crystal	symmetry	system	functional	remark	result
bare W(110) substrate	-	ordered monolayer of the alkyne C6H10 (R-C≡CH → RCC* + ½ H2, R = butyl), 3.54 molecules per square nanometre, with 1 in the computational cell	rev-vdW-DF2	this kind of calculation missed its lab check	SAM thickness (uncoated surface's top atom to molecules' top atom, H atoms excluded) 5.4 Å
a shorted capacitor of tetragonal (P4mm) BaTiO3 (001) between RuO2-ended SrRuO3(001) electrodes	-	25 cation planes thick, ending in BaO, cubic perovskite SrRuO3 strained to fit the film, abrupt single-domain model, planes counted from the interface that the polarization points away from	r2SCAN+rVV10	not checked against measurements	layer-resolved density of states at E_F for cation layer 7 6.4e-07 per eV per cation; layer-resolved density of states at E_F for cation layer 8 1.9e-06 per eV per cation; layer-resolved density of states at E_F for cation layer 9 3e-08 per eV per cation; layer-resolved density of states at E_F for cation layer 10 1.1e-07 per eV per cation; layer-resolved density of states at E_F for cation layer 11 2.4e-09 per eV per cation; layer-resolved density of states at E_F for cation layer 12 1.5e-08 per eV per cation
gaseous MgH(OiPr)⁺	-	doublet, cation of: hydrido(isopropoxo)magnesium	ωB97X-D3(BJ)	-	center-to-ligand Mg-H separation 1.658 Å; distance between Mg and O 1.933 Å; angle between the Mg–H and Mg–O bonds 178 °
layered hexagonal AlN doped with 33.3 cat% Nd, held flat	-	unstressed, disorder represented by a single Al32Nd16N48 quasirandom cell	GGA-PBEsol	not checked against measurements	lattice constant a 3.575 Å; lattice parameter c 4.737 Å
4H-carborundum	-	silicon-site beryllium next to hydrogen in an interstitial position, 4H polytype, charge -1, nearly C3v symmetry, local vibrational mode: the 2nd highest of 4, mostly of atoms other than the defect's H and Be, in a phonon gap	r²SCAN	its lab check passed, but had no case like this	mode frequency (harmonic) 715 cm-1
ordered Hf0.5Zr0.5O2	Pc	oxygen-site nitrogen, C1-symmetry defect of charge +3 at a 3-fold coordinated oxygen site, polar orthorhombic structure with alternating (001) layers of hafnium and zirconium	r²SCAN	the structure may be metastable in r2SCAN	mean N–O distance (defect N to 2 O neighbours) 1.451 Å; total magnetic moment (spin contribution) 0 Bohr magnetons
a-In-Zn-O (In:Zn = 1:2) containing an H_i defect	-	28 sampled electron trap sites, E_F at the CBM	r²SCAN	a learned potential made the glass	percentage of sites with q = +1 as the lowest-energy charge state 100 %
nitrogen substituting for oxygen in amorphous indium gallium zinc oxide (In:Ga:Zn = 2:1:3)	-	-	r²SCAN	a learned potential made the glass; not checked against measurements, and a related check on crystals missed; a single hole may be bound too weakly	standard deviation over sites of the effective correlation energy U 0.28 eV
the gas-phase ion-pair formation e⁻ + SnF(OH) → Sn(OH)⁺ + F⁻ + e⁻	-	-	CCSD(T)//ωB97X-D3(BJ)	not checked against measurements	thermochemical threshold at 0 K 8.72 eV
SiF4 + SiH3N(CH3)2 → SiF3N(CH3)2 + SiH3F (gas-phase ligand exchange)	-	-	PW6B95-D3(BJ)//ωB97X-D3(BJ)	not checked against measurements	enthalpy barrier at 298 K with respect to the free reactants on the singlet potential energy surface 33.4 kJ/mol
O at the Σ3(111)[1-10] symmetric tilt CTB of fcc Cu	-	at interstitial sites, 1.51 atoms nm⁻² of solute	PBEsol + Landauer transport	the same calculation in r2SCAN missed its lab check on pure metals' clean boundaries; may not be converged	solute-induced increase in specific grain boundary resistance 0.172 fΩ m²; specific resistance (resistance × area) 0.201 fΩ m²; mean electron reflection probability 18.3 %; Landauer conductance per unit area 0.9109 ×10¹⁵ S/m²
GaN (gallium mononitride)	-	nitrogen-site fluorine, M_tot = 0 μ_B at q = +2, M_tot = 1 μ_B at q = +1	DD-r2SCAN	one charge is never the lowest (negative U)	mass-weighted lattice relaxation ΔQ between the +2 and +1 charge states 3.39 amu^½ Å; largest shift in atomic position between the relaxed +2 and +1 charge states 0.67 Å
HNMe2 adsorbed on Ir(111), with a quarter layer of O in fcc hollows (2×2)	-	coverage 0.98 per nm², intact	vdW-DF2	-	shortest N-Ir bond length between adsorbate and surface 2.34 Å
O interstitial in amorphous InGaZnO4 (cooling rate 270 K/ps)	-	at a site where it rests at charge 0 as a peroxide ion, with O bonded to Ga at 1.98 Å, Ga at 2.12 Å, and O bonded to In at 2.09 Å, In at 2.22 Å	DD-PBE0	a learned potential made the glass; not checked against measurements, and a related check on crystals missed; one site in one model	(0/2-) charge transition level below the CBM 1.67 eV; (0/2-) charge transition level above the VBM 1.62 eV
amorphous WO3 surface bearing 4.1 OH groups per square nanometer, a model of the native oxide on W metal	-	reaction [C4H9S]* + MoCl5 → Cl* + [C4H9S]MoCl4 at a full inhibitor layer of butanethiol (bound by BuSH + OH* → C4H9S* + H2O; 4.1 per nm²), lateral cell area 1.46 nm², under 10 Pa of gas	transition-state theory on rev-vdW-DF2//r2SCAN+rVV10	not checked against measurements; a lower path may exist; a structure isn't fully relaxed; an unconfirmed saddle; one patch of a glass that a learned potential made; other bonds change too; with estimated vibrations	log10(k_rev/s⁻¹) at 400 °C 8.2
bilayer of WSSe (S-W-Se from the bottom) on WSSe (Se-W-S from the bottom) sliding from AbA BaB to AbA CbC stacking	-	sites labeled bottom to top, uppercase for anions and lowercase for cations	rev-vdW-DF2	not checked against measurements	fixed lattice constant (a = a_monolayer) 3.234 Å
Al4 Ca1	I4/mmm	calcium-site chlorine	r²SCAN	-	point-defect relaxation volume from a 180-site supercell calculation 1.7 Å3; nearest defect atom–Al distance 3.24 Å
Mo + Os system (two neutral atoms in free space)	-	most stable electronic state found, E = 0 for the dissociated atoms	scalar-relativistic MP2	not checked against measurements; less sure, as one determinant describes the pair poorly	energy relative to the separated atoms at R = 0.4 Å 7314.1 eV; energy relative to the separated atoms at R = 1 Å 223.6 eV
Al1 N2 Ti1	I41/amd	titanium-site manganese, chemically ordered alloy	r²SCAN	-	q_Bader(Mn) 1.44 e; magnetic moment on the Mn atom 3.14 Bohr magnetons; relaxation volume -0.4 Å3; closest Mn-N contact 2.05 Å
amorphous Si2N2O with 1.7 NH2, 3.4 OH and 3.4 NH per nm²	-	HfCl4 adsorbed on a full inhibitor layer of (dimethylamino)trimethylsilane (bound by SiMe3(NMe2) + H* → SiC3H9* + C2H7N; 2.5 per nm²), 1.18 nm² cell	optB88-vdW//r2SCAN+rVV10	not checked against measurements; one patch of a glass that a learned potential made; the slab has a lower form	molecular E_ads, negative for exothermic adsorption -0.56 eV
bond scission in adsorbed SiBr3Cl yielding SiBr3* + Cl* on the Si/Ti-terminated (131) plane of the C54 polymorph of TiSi2 (Miller indices for a < b < c)	-	-	harmonic transition-state theory on r2SCAN+rVV10//rev-vdW-DF2	the same calculation in rev-vdW-DF2 missed its lab check on barriers; it probably has a faster way to split; only an estimate, as no saddle converged; a reactant or product has no intact minimum	log10 of the reverse rate constant in s⁻¹ at 300 °C, per site at unit coverages -11.9
single cobalt atom on the (111) face of aluminum	-	-	transition-state theory on PBEsol with r2SCAN+rVV10's prefactor	the same calculation in r2SCAN+rVV10 missed its lab check on barriers; functionals disagree on its spin; the prefactor is assumed, and may be tenfold off	rate constant k_ex(25 °C) per path for exchange with a surface atom 9.1e+10 s⁻¹
Si(OEt)4 adsorbed on dried amorphous SiO2, with strained, exposed Si and 1.4 free OH per nm²	-	coverage 0.69 per nm², reacted: split into SiC6H15O3 (on O) and C2H5O (on Si), 1 Si-O bond opened	r2SCAN+rVV10	this method missed its lab check; one small patch, and a learned potential made the glass; the surface is metastable, as it has a lower form; other products may be lower	reactive adsorption energy relative to the gas-phase molecule (negative = exothermic) -2.38 eV
gas-phase reaction SiMe3(CF3) → SiMe3 + CF3	-	-	ωB97M-V//PBE0-D3(BJ)	-	bond dissociation energy at 298 K (as an enthalpy) 402.9 kJ/mol; Δ_rG (298 K, 1 bar) 348 kJ/mol; Δ_rG (500 K, 1 bar) 310 kJ/mol; Δ_rG (700 K, 1 bar) 273 kJ/mol
amorphous In-Ga-Zn-O (In:Ga:Zn = 4:2:3)	-	O atom (bonded to 3 In; to 4 In without the defect; 2.96 Å from the defect) at an O vacancy holding one H (charge +1; as H on metal; the missing O was bonded to 3 In; nearest metals In at 2.0 Å, In at 2.5 Å, Zn at 2.8 Å, In at 2.9 Å and In at 3.3 Å)	r²SCAN	such values missed their lab check; a learned potential made the glass	C_Q (e²qQ/h) of ¹⁷O -3.16 MHz; quadrupole asymmetry parameter η 0.78
H2S on Ge(100)-(2×1) with each dimer atom capped by a single H	-	molecular adsorption, coverage 0.78 nm⁻²	HSE06-D3//r2SCAN+rVV10	not checked against measurements	E_ads (negative for stable adsorption) -0.31 eV
cubic diamond (carbon)	-	substitutional copper dopant, charge state 0, 3 unpaired spins	HSE06 (partly with r2SCAN force constants) + T-matrix and Boltzmann transport	the same calculation in r2SCAN missed its lab check; leaves out scattering by the defect's spin or reorientation; rough, as it's largely extrapolated to long waves; from a small supercell, whose images affect the defect strongly	phononic thermal conductivity at room temperature with 1 × 10²¹ defects per cubic centimetre 188 W/m-K
a shorted capacitor of wurtzite Al0.67Sc0.33N (0001) between Pt(111) electrodes	-	8 cation planes thick, ordered alloy with zigzag chains of the rarer cation, fcc Pt strained to fit the film, abrupt single-domain model, with Al in place of all the outermost cations at its top interface, at the bottom electrode	PBEsol with a finer k-mesh on r2SCAN+rVV10 geometries	the same calculation in r2SCAN+rVV10 missed its lab check; includes any change in the interface's bonding	change in electron barrier height on polarisation reversal (pointing away from the electrode minus towards it) -0.41 eV
single titanium atom on the (100) face of molybdenum	-	-	GGA-PBEsol	the same calculation in r2SCAN+rVV10 missed its lab check on barriers	adatom migration barrier for hopping in the most favorable direction 0.781 eV
Si dangling bond bonded to two O atoms and one Si atom near the interface between SiO2 and Si(001) in model 2	-	0.9 Å into the amorphous SiO2 from interface 1, total charge 0, reaction: Si-H + HCl → Si-Cl + H2	r2SCAN+rVV10 + transition-state theory with a kT/h prefactor	one path at one site in one model; not checked against measurements	log10 of the zero-point-energy-corrected forward reaction frequency in Hz (s⁻¹) at 125 °C -4.2; log10 of the zero-point-energy-corrected forward reaction frequency in Hz (s⁻¹) at 400 °C 3.0; log10 k_r (s⁻¹, ZPE-corrected, T = 125 °C) -4.0; log10 k_r (s⁻¹, ZPE-corrected, T = 400 °C) 3.1
Ru (elemental ruthenium)	P63/mmc	solute element In at the (0001)-oriented free surface, A step (close-packed, square microfacet) of the unreconstructed stepped (01-19) surface, 10.5 Å mean terrace width, A/B steps alternating, 1 In every 8.1 Å along the step	GGA-PBEsol	not checked against measurements	step binding energy (most stable step site vs. most stable terrace site, positive if the step is favored) 0.31 eV; change in step formation energy per unit length when In moves from a terrace site to a step site -39 meV/Å; log10 of the step-to-terrace site occupancy ratio (most stable site of each, dilute Boltzmann estimate at 25 °C) 5.3; log10 of the step-to-terrace site occupancy ratio (most stable site of each, dilute Boltzmann estimate at 200 °C) 3.3; log10 of the step-to-terrace site occupancy ratio (most stable site of each, dilute Boltzmann estimate at 400 °C) 2.3
the reaction Ni(tmeda)* → Ni(CH3N(CH3)CH2CHN(CH3)CH3)* + H* on Al/Ni-terminated NiAl(110)	-	tmeda: tetramethylethylenediamine	optB88-vdW//rev-vdW-DF2	this method puts whole depositions too far uphill	ΔE of reaction with adsorbates at infinite separation 0.41 eV